Q: What does PET-OMat-S (machine-learned potential) give for the orthorhombic NiTiSi₂(1 0 0) surface [Pmn2₁] (thickness t = 7.6 Å)?
A: The surface formation energy is 1.40 J/m^2.